Computed values

* m-zirconium oxide, (Sc$_\text{Zr}$–V$_\text{O}$) defect complex, charge +2, spin 1/2, on the O site with 3 Zr at a mean 2.09 Å, about C1 symmetry, nucleus: Zr with 6 O at 2.03 to 2.26 Å, 3.61 Å from the atom with the most spin: PBEsol on HSE06 geometries (remark: the isotropic part lacks core polarization) b(⁹¹Zr) (axial hf coupling, A∥ = a + 2b) -0.32 MHz